DFT results

1. m-ZrO2, Cu_Zr center, charge +2, spin 3/2, about C1 symmetry, nucleus: Zr with 7 O at 2.04 to 2.36 Å, 2.36 Å from the atom with the most spin: HSE06 (remark: hardly checked against measurements for such a metal; a lower, rearranged state exists; the ground state is unsure; the isotropic part is numerically unsure by about 3 MHz; the isotropic part lacks core polarization) isotropic hyperfine parameter a for zirconium-91 6.11 MHz